First-principles data

1. two-atom system of uncharged Sc and Nb in free space, for the lowest state found, signed by the polarity of the niobium end: scalar-relativistic r2SCAN dipole moment (0.6 Å apart) 2.48 D, dipole moment (0.7 Å apart) 2.46 D, dipole moment (0.8 Å apart) 2.20 D, dipole moment (0.9 Å apart) 1.44 D, dipole moment (1 Å apart) 0.62 D, dipole moment (1.1 Å apart) 0.69 D
2. H2O on the Si-terminated C49-TiSi2(021) surface (a < c < b): r2SCAN+rVV10//rev-vdW-DF2 (remark: the same calculation in rev-vdW-DF2 missed its lab check) adsorption energy (negative if bound) -0.45 eV
3. Ge dangling bond backed by two Si and one Ge near the interface of SiO2 on relaxed Si0.25Ge0.75(001), 0.9 Å into the Si0.25Ge0.75 from interface 1, total charge 0, reaction: Ge• + H2 → Ge-H + H: HISS (remark: one path at one site in one model; the released atom ends up bonded, not free; the same calculation in HSE06 missed its lab check) energy of the initial state relative to the neutral dangling bond alone and H2 in the gas 0.03 eV, energy of the transition state relative to the neutral dangling bond alone and H2 in the gas 0.92 eV, reaction energy from separated reactants to separated products 1.20 eV
4. gas-phase ligand exchange between TaF5 and TiCl4 to form TaClF4 and TiCl3F: collision-limit rate theory on PW6B95-D3(BJ)//ωB97X-D3(BJ) (remark: not checked against measurements; no saddle was found, and the real rate may be far lower) log10 of an upper bound on the rate constant in cm³ molecule⁻¹ s⁻¹ (100 °C, high-pressure limit) -10.0, log10 of an upper bound on the rate constant in cm³ molecule⁻¹ s⁻¹ (200 °C, high-pressure limit) -9.8, log10 of an upper bound on the rate constant in cm³ molecule⁻¹ s⁻¹ (300 °C, high-pressure limit) -9.7, log10 of an upper bound on the rate constant in cm³ molecule⁻¹ s⁻¹ (400 °C, high-pressure limit) -9.7
5. reaction Rh(acac)(CO)2(g) + 1/2 H2(g) → Rh(s) + CH3CCH(g) + CH2CO(g) + 2 CO(g) + H2O(g), acac: acetylacetonate: rev-vdW-DF2 (remark: this method missed its lab check, putting depositions too far uphill) electronic reaction energy 4.47 eV, reaction free energy with each gas at 1 bar (200 °C) 1.53 eV, reaction free energy with each gas at 1 bar (300 °C) 0.97 eV, reaction free energy with each gas at 1 bar (400 °C) 0.42 eV
6. the gas-phase reaction GeH(NMe2)3 → GeH(NMe2)2 + NMe2: ωB97M-V//PBE0-D3(BJ) (remark: not checked against measurements) bond dissociation enthalpy at 298 K 305.2 kJ/mol, Gibbs energy of reaction at 298 K and 1 bar 244 kJ/mol, Gibbs energy of reaction at 500 K and 1 bar 201 kJ/mol, Gibbs energy of reaction at 700 K and 1 bar 159 kJ/mol
7. 3C-SiC (F-43m, #216), Pt(Si), q = +2: PBEsol (partly with r2SCAN force constants) + T-matrix (remark: not checked against measurements; the defect's scattering is probably a little low; a weak resonance can come from the cell's size; from a small supercell, whose images affect the defect strongly) resonant phonon-scattering frequency 3.2 THz
8. gas-phase dissociation HfI(NMe2)⁺ → Hf(NMe2) + I⁺: ωB97M-V//ωB97X-D3(BJ) (remark: not checked against measurements; includes a large, rough spin-orbit shift) dissociation energy at 0 K 7.33 eV
9. rutile-type TiO2–ZrO2 superlattice with (101) interfaces, period of 1 + 1 cation planes, relaxed to zero stress, Pc symmetry, axes referred to ideal rutile: DFT-LDA (remark: the same calculation in PBEsol on the r2SCAN+rVV10 structure missed its lab check) optical permittivity along a 5.81, optical permittivity along b 5.97, optical permittivity along c 6.70
10. aqueous cleavage of the Si-O bond of Si(CH3)2(OSi(CH3)3)-OSi(CH3)3 by acid hydrolysis with H3O⁺, microsolvated by 3 additional H2O, c(etchant) = 1 mol/L, direct path without an adduct: ωB97M-V/SMD//B3LYP-D4 (remark: this method missed its lab check; the vibrations don't confirm a saddle; probably too high, as the hydronium must stay beside the bond) Gibbs energy barrier at 25 °C (largest rise from the reactants or any minimum reached first) 87.5 kJ/mol, log10 of the Eyring rate per bond in s⁻¹ (25 °C, 1 mol/L of etchant) -2.5, log10 of the second-order Eyring rate constant per bond in L mol⁻¹ s⁻¹ (25 °C, dilute limit) -2.5
11. bare Ru(0001) versus 4H-SiC(0001), with one OH on each top Si atom, initial uptake of bis(ethylcyclopentadienyl)ruthenium after the inhibitor aniline (100 Pa; a layer with a one-molecule gap in each cell wherever it stays), precursor pressure at the surface 10 Pa: transition-state theory on rev-vdW-DF2//r2SCAN+rVV10 (no better than guessing on published processes) (remark: this method missed its lab check on sticking probabilities; first steps on ideal surfaces, not a film's selectivity; this approach missed its lab check on selectivity; uptake on Ru(0001) may be too high; uptake on hydroxylated SiC may be too high) log10 of the uptake rate on Ru(0001) over that on hydroxylated SiC (150 °C) 32.0, log10 of the uptake rate on Ru(0001) over that on hydroxylated SiC (250 °C) 27.0, log10 of the uptake rate on Ru(0001) over that on hydroxylated SiC (350 °C) 23.7
12. the gas-phase dissociative ionization e⁻ + HfCl4(C2H4) → HfCl4⁺ + C2H4 + 2 e⁻: B2GP-PLYP-D3(BJ)//ωB97X-D3(BJ) (remark: not checked against measurements) thermochemical threshold energy at 0 K 11.65 eV
13. pristine Mo(110), C atom (bonded to 3 H and C; C-C 1.52 Å) of intact adsorbed ZnEt2, adsorbed at a surface density of 0.89 × 10¹⁴ per cm²: r2SCAN ΔSCF on r2SCAN+rVV10 geometries (remark: not checked against measurements; at best metastable, as a reacted form is lower) core-level C 1s binding-energy shift (relative to C bonded to 3 H and C in gaseous ZnEt2, after adding the adsorbate-free surface's work function) -1.23 eV, initial-state part of the C 1s shift (relative to C bonded to 3 H and C in gaseous ZnEt2, after adding the adsorbate-free surface's work function) 1.56 eV, final-state (screening) part of the C 1s shift (relative to C bonded to 3 H and C in gaseous ZnEt2, after adding the adsorbate-free surface's work function) -2.79 eV
14. amorphous 4:2:3 indium-gallium-zinc oxide, Zn atom (bonded to 4 O at 1.91 to 2.04 Å), melt-quench model no. 2, without defects: HSE06 on r2SCAN geometries (remark: such values missed their lab check; a learned potential made the glass) quadrupole coupling C_Q of ⁶⁷Zn -19.9 MHz
15. an O vacancy near the interface of SiO2 on Si3N4, 2.7 Å into the amorphous SiO2 from interface 1, at a site bonded to 2 Si, Fermi level at the VBM of amorphous Si3N4, against O2 molecules: r2SCAN meta-GGA (remark: one site in one model; not checked against measurements) formation energy (charge +2) 6.04 eV, formation energy (charge +1) 6.14 eV, formation energy (charge 0) 6.57 eV, formation energy (charge -1) 9.55 eV
16. bare Si0.5Ge0.5(100) in the p(2×2) buckled-dimer reconstruction, O atom (bonded to H and C, and to Si of the surface) of intact adsorbed MeOH, adsorbed at a surface density of 0.82 × 10¹⁴ per cm²: PBEsol ΔSCF on r2SCAN+rVV10 geometries (remark: not checked against measurements; one random arrangement of the alloy; less sure, as electrons probably drifted into a level that the hole pulls down) core-level O 1s binding-energy shift (relative to O bonded to H and C in gaseous MeOH) 0.39 eV
17. N at the coincidence interface of Ru(0001) with β-Si3N4(0001), one solute atom per 1.58 nm², matched at 25:3 surface cells, rotated by 30°, Si3N4 strained by 2.6% and 2.6%: DFT (PBEsol) (remark: the same calculation in r2SCAN missed its lab check; an idealized interface, with no sites tried inside the Si3N4; includes a transfer of charge that parted faces wouldn't have) Rice-Wang change in the work of separation per solute atom (negative if embrittling) (solute on the Si3N4 fracture surface) 1.65 eV
18. AlH(Me-amd) adsorbed on Al/Ni-terminated NiAl(110), Me-amd: N,N'-dimethylacetamidinate: RPBE//rev-vdW-DF2 (remark: the same calculation in rev-vdW-DF2 missed its lab check) formation energy (against Al(s), CH4(g), NH3(g) and H2(g)) 3.69 eV
19. bare Cu(111), reaction Ru(EtCp)2 → C14H17Ru* + H* (by C-H scission; Ru(EtCp)2 = bis(ethylcyclopentadienyl)ruthenium) at a full inhibitor layer of 3-hexyne (bound by hexyne → C6H9* + ½ H2; 2.7 per nm²), less one molecule per cell,, 1.48 nm² cell, gas at 10 Pa: transition-state theory on optB88-vdW//r2SCAN+rVV10 (remark: not checked against measurements; the inhibitors move aside, over an unknown barrier; with estimated vibrations) Arrhenius activation energy of the reaction from the adsorbed state (250 °C) 1.65 eV, log10 of the rate constant of the reaction from the adsorbed state in s⁻¹ (250 °C) -2.0, log10 of the reverse rate constant in s⁻¹ (250 °C) 5.2, log10 of the reaction probability per collision (250 °C) -9.9
20. rutile TiO2 with 2 Al for Ti and 1 O vacancy in 8 formula units, lowest arrangement found, (100) film at -2% biaxial strain, space group P1: r2SCAN+rVV10 (remark: not checked against measurements) strain energy relative to the stress-free cell 22.7 meV per formula unit, mean in-plane stress (positive if tensile) -6.0 GPa
21. hydroxylated wurtzite ZnO(0001), with 5.6 bridging OH per nm², surface O atom (bonded to H and Zn; accepting an H bond from O; 0.6 Å above the adsorbate-free surface's top heavy atom) beside the adsorbed product of the step O-H* + HfCl4 → O-HfCl3* + HCl, coverage 0.92 per nm²: r2SCAN ΔSCF on r2SCAN+rVV10 geometries (remark: its lab check passed, but had no case like this; the slab has an unscreened polarization field; the slab's own field lowers the top's lines by roughly 0.2 eV against the substrate's; the product may have lower forms) core-level O 1s binding energy (from the vacuum level of the adsorbate-free surface, calibrated to one measured line) 534.02 eV, core-level O 1s binding-energy shift (relative to the substrate's own line) 0.74 eV, initial-state part of the O 1s shift (relative to the substrate's own line) -0.60 eV
22. Rh (single atom) / free-standing pristine 1L GaS: HSE06+rVV10 on r2SCAN+rVV10 geometries (remark: the same calculation in r2SCAN+rVV10 missed its lab check) binding energy (at its deepest site, against the free atom, positive if bound) 4.53 eV
23. Hf9Ni11 (I4/m), r2SCAN structure: r2SCAN meta-GGA mean Fermi velocity 2.86 ×10⁵ m/s
24. orthorhombic Rh2Si (Pnma, #62), Rh-rich by 0.2 at.%: PBEsol + dilute-defect thermodynamics (remark: the same calculation in r2SCAN missed its lab check on diffusion in compounds) effective activation energy at 300 °C of diffusion by the Rh vacancy, formation plus migration (along c) 3.74 eV, effective activation energy at 300 °C of diffusion by the Si antisite-vacancy pair, formation plus migration (along c) 7.25 eV, effective activation energy at 300 °C of diffusion by the Rh interstitial, formation plus migration (along c) 4.39 eV, effective activation energy at 300 °C of diffusion by the Si interstitial, formation plus migration (along c) 6.05 eV
25. amorphous 5:1:3 indium-gallium-zinc oxide, Zn atom (bonded to 5 O; to 4 O without the defect; 2.86 Å from the defect) at interstitial H (charge -1; as a hydroxyl; nearest metals Zn at 2.7 Å, In at 2.8 Å, In at 2.8 Å, In at 2.8 Å and Zn at 2.9 Å): r2SCAN meta-GGA (remark: such values missed their lab check; a learned potential made the glass; it may ionize in a larger cell; metals trap two of the electrons, and in HSE06 such forms are almost never as stable as charge +1; includes a lasting rearrangement of the glass) quadrupole coupling C_Q of ⁶⁷Zn -11.7 MHz, field-gradient asymmetry η 0.21
26. the transition state of the gas-phase oxidative addition RhCl3 + SiH4 → RhH(SiH3)Cl3, singlet path, step 1 of 2: ωB97X-D3(BJ) magnitude of the imaginary frequency 68 cm-1, total Hirshfeld charge on the first reactant's atoms -0.10 e
27. monoclinic InGaZnO4 (P2/m, #10), Li(Zn), Ga and Zn ordered in rows, charge +1, spin 1, about C1 symmetry, nucleus: Li with 5 O at 1.90 to 2.30 Å, part of the defect, 1.97 Å from the atom with the most spin: HSE06 hybrid DFT principal ⁷Li hyperfine value (smallest in size) -0.26 MHz, principal ⁷Li hyperfine value (middle in size) -4.08 MHz, principal ⁷Li hyperfine value (largest in size) -5.17 MHz
28. amorphous WO3 with 4.1 OH/nm² (model of the native oxide on W), reaction O-H* + MoCp2H2 → O-MoH(C5H5)2* + H2 (MoCp2H2 = bis(cyclopentadienyl)dihydridomolybdenum), A = 1.46 nm², P = 10 Pa: transition-state theory on rev-vdW-DF2//r2SCAN+rVV10 (remark: this method missed its lab check on sticking probabilities; an upper limit; from a constrained structure, not a true saddle; its electronic state is in doubt; one patch of a glass that a learned potential made; with estimated vibrations) log10 of the rate constant of the reaction from the adsorbed state in s⁻¹ (250 °C) -10.7
29. glassy Ga2O3, Ga atom (with a share of the trapped electrons; neighbours O at 1.90, 1.95 and 2.06 Å; nearest metal Ga at 2.63 Å; 1.64 Å from the defect) at an O vacancy (charge 0; the missing O was bonded to 2 Ga; nearest metals Ga at 1.3 Å, Ga at 1.6 Å, Ga at 3.0 Å, Ga at 3.5 Å and Ga at 3.7 Å): HSE06 ΔSCF on r2SCAN geometries (remark: not checked against measurements; a learned potential made the glass; includes a lasting rearrangement of the glass) core-level Ga 2p binding-energy shift (relative to its element's mean in the defect-free film) 0.23 eV
30. orthorhombic IrSi (Pnma, #62), C interstitial migration, along the [001] axis of most rapid transport, exposed to CH4 and H2 at 1 bar each, treated as a dilute solid solution with no compound precipitation: PBEsol + harmonic transition-state theory on rescaled r2SCAN geometries and vibrations (remark: not checked against measurements) log10 of the permeability in atoms/(m s) (100 °C) -39.2, log10 of the permeability in atoms/(m s) (400 °C) -9.4, log10 of the permeability in atoms/(m s) (800 °C) 4.7
31. gas-phase dissociative ionization e⁻ + MoOCl(OMe) → MoOCl⁺ + OCH3 + 2 e⁻: ωB97M-V//ωB97X-D3(BJ) (remark: not checked against measurements) thermochemical threshold energy at 0 K 12.32 eV
32. polar orthorhombic (Pca21) HfO2 with Ca on 3.12% of the cation sites and compensating vacancies on 1.56% of the O sites, (001) film at 0% biaxial strain, one quasi-random Hf31CaO63 cell, single domain, axis 1 the long one and 3 along the polarization as counted from fluorite: r2SCAN+rVV10 clamped-ion piezoelectric constant e33 0.58 C/m², internal-strain part of the piezoelectric constant e33 -1.88 C/m², clamped-ion elastic constant C33 444 GPa